DFT (r2SCAN) predicts that a Zn dopant on an Au site in AuLiP₂ in Cc (1 out of 10) has a unit-cell edge length a of 6.459 angstrom, a lattice parameter b of 9.671 angstrom, a c-axis length of 5.409 angstrom, an avg. dopant–NN distance (2 neighbors) of 2.376 angstrom and a lattice volume change on a per-atom basis of -0.865 %.
hybrid DFT (HSE06) predicts that the (100) surface of Fe5Ni7 in C2/m (15.8 Å film) (remark: doubtful: it includes the strain energy of another functional's geometry) has a specific surface energy of 1.8 J/m2.
GFN1-xTB (tight binding) gives a Pb dopant on an As site in AsNb₃Se₃ in P6₃/m (1 out of 4) a D(E) averaged from about 0.4 eV below to about 0.4 eV above E_F of 1.419 states/eV per atom.
MACE-MPA-0 (machine-learned potential) predicts that a neutral Ir vacancy in Al₃IrRh₂ in P4/mmm (24-atom host supercell, chemical potentials taken from the elemental phases) has a formation energy E_f of 1.7 eV.
MS-PBEl predicts that the (10-10) surface of CsMgBr3 in P63/mmc (19.6 Å film) has a specific surface energy of 0.1 J/m2.
DFT (r2SCAN) predicts that B₄Ca₂CoRu₃ in P4̄m2 has a unit-cell edge length a of 3.892 angstrom and a c-axis length of 9.791 angstrom.
DFT (PBEsol) gives Cu₂HfS₄Tl₂(0 1 0) in C2/m (3.7 Å thick) a specific surface energy of 0.4 J/m2.
HISS gives I₂S₂Ti in P1̄ a theoretical band gap E_g of 2.1 eV.
DFT (PBEsol) predicts that a neutral Al vacancy in AlNiRu₂Ti₂ in P3m1 (36-atom host supercell, chemical potentials taken from the elemental phases) has a formation energy E_f of 3.2 eV.
DFT (PBEsol) predicts that a neutral In vacancy (site 1 of 2) in ordered In₀.₄Ga₀.₆P₀.₂Sb₀.₈ in Cm (30-atom host supercell, chemical potentials taken from the elemental phases) (remark: doubtful) has a formation energy E_f of 1.2 eV.
v2-sregTM gives Ge₃RuV₁₂ in Pmmm a D(E) averaged from about 0.4 eV below to about 0.4 eV above E_F of 0.988 states/eV per atom.
DFT (r2SCAN) predicts that a S dopant on an O site (site 1 of 3) in Ba₂Hf₃O₈ in C2/m (1 out of 16) has a substitutional energy of 2.8 eV.
r²SCAN+D3(BJ)-ATM gives a Br dopant on a S site (site 2 of 3) in indium sulfide in Pbam (1 out of 24) (remark: doubtful: it includes the strain energy of another functional's geometry) a substitutional energy of 0.7 eV.
DFT (PBEsol) gives a Fe dopant on a Nb site in lithium niobite in P6₃/mmc (1 out of 8) a total spin moment per cell of 2.999 μB and a maximum atom-resolved spin moment of 2.941 μB.
r²SCAN-L predicts that CCa₄Fe₄N₃P₄ in I4mm has a mean atomic volume of 14 Å^3/atom.
HISS predicts that MnO₆Y₂Zn in C2/m has a theoretical maximum gap around the Fermi energy of 3.955 eV, a theoretical occupied-unoccupied gap of 3.955 eV and a maximum atom-resolved spin moment of 2.781 μB.
DFT-LDA predicts that a neutral H interstitial in Fr2PdH6 in Fm-3m (36-atom cell) (remark: doubtful: differences from other cells or methods may come from unequal k-meshes, smearings or other settings) has a maximum atom-resolved spin moment of 0.321 μB.
hybrid DFT (HSE06) gives a Cd dopant on a Zn site in GaLiS₄Zn₂ in I4̄2m (1 out of 8) a theoretical maximum gap around the Fermi energy of 3.639 eV and a theoretical occupied-unoccupied gap of 3.639 eV.
hybrid DFT (HSE06) gives the (11-20) surface of Hf2NiCu3Al2 in P3m1 (10.4 Å film) a work function Φ of 4.5 eV.
DFT-LDA predicts that Mg₂RhSr(0 0 1) in Cmcm (16.0 Å thick) has a D(E) averaged from about 0.2 eV below to about 0.2 eV above E_F of 0.495 states/eV per atom.
DFT (r2SCAN) predicts that an As dopant on a N site (next to 1 Ta and 5 Zr) in N₆TaZr₅ in Pm (1 out of 12) has a unit-cell edge length a of 3.200 angstrom, a lattice parameter b of 5.582 angstrom, a c-axis length of 8.514 angstrom, an avg. dopant–NN distance (6 neighbors) of 2.494 angstrom and a lattice volume change on a per-atom basis of 5.713 %.
WC predicts that an In dopant on a Cd site in CdCu₂O₄ in I4₁/a (1 out of 4) (remark: doubtful: it includes the strain energy of another functional's geometry) has a substitutional energy of -1.7 eV.
DFT (r2SCAN) gives neutral antisite Nb on the Ta sublattice in Nb₄Si₅Ta₂ in C2/c (44-atom host supercell, chemical potentials taken from the elemental phases) a formation energy E_f of -0.1 eV.
r²SCAN+D3(BJ) predicts that a sheet of TeO3 in C2/m (1 layer) has an electron affinity χ of 6.2 eV.
r²SCAN+rVV10 predicts that Nb2Co2GaSb in I-42d (remark: doubtful) has an electron band mass of 0.30 m_0.
hybrid DFT (HSE06) predicts that AuCuSn(1 0 0) in I4/mmm (4.1 Å thick) has a theoretical band gap E_g of 0.0 eV.
DFT (PBEsol) predicts that LiTaIrAl in F-43m has a formation energy from the elements of -0.7 eV/atom.
optPBE-vdW gives a neutral Cu vacancy (site 1 of 3) in Cu₅S₄ in I4̄2m (36 atoms per supercell) a D(E) averaged from about 0.4 eV below to about 0.4 eV above E_F of 0.685 states/eV per atom.
DFT (r2SCAN) predicts that Mo₁₃V₂(1 1 0) in P1̄ (8.3 Å thick) has a work function Φ of 3.7 eV.
PBEsol+DMFT gives a neutral Ca vacancy in Ca₂MnPd₉ in P4/mmm (24 atoms per supercell) a largest persistent d-electron local moment in the paramagnet of 4.133 μB and a highest instantaneous on-site magnetic moment of the d electrons of 4.205 μB.
hybrid DFT (HSE06) gives a neutral Zn vacancy in Cd2HgZnSe4 in P-4m2 (32-atom cell, from the pure elements) (remark: doubtful: it includes the strain energy of another functional's geometry) a formation energy E_f of 4.4 eV.
PET-OMat-S (machine-learned potential) gives neutral antisite Sc on the Hf sublattice in Hf₂N₆Sc₃Zr in C2/m (36-atom host supercell, chemical potentials taken from the elemental phases) a formation energy E_f of -0.3 eV.